We ran r2SCAN+rVV10 on a (110)-oriented CsLiSeO4 surface (space group F-43m) (8.6 Å film) and found that its ionisation energy is 6.95 eV.

When TaPtCu4 (space group F-43m) is calculated with r2SCAN-L (remark: doubtful: it includes the strain energy of another functional's geometry), the formation energy is -0.16 eV per atom.